Simulation summary

ordered PbHgS1.5Se0.5 in R3m, no. 160 by PBEsol -> average volume per atom 23.5 Å³/atom
Na2ZnBr4 in Cmmm, no. 65 by PBEsol (remark: doubtful) -> reciprocal of the direction-averaged inverse hole effective mass 1.139 m0
Ba2MgSeO6 in Fm-3m, no. 225, (001) biaxial strain, ε = +2.4% by OFR2 -> median energy of optical excitations 8.805 eV, elastic strain energy 8.473 meV atom⁻¹, average in-plane normal stress (+ tensile, − compressive) 4.491 GPa
MgHgBeS3 in P3m1, no. 156 by PET-OMAD-S+D3(BJ) (machine-learned potential) -> lowest optical phonon frequency at Γ (imaginary shown as negative) 35.86 1/cm